DFT results

V2KBr3Cl3 in Cm was studied in LDA (remark: doubtful: it includes the strain energy of another functional's geometry), where its mixing energy relative to KV2Cl6 and KV2Br6 in the P-31m structure equals -0.798 meV/atom.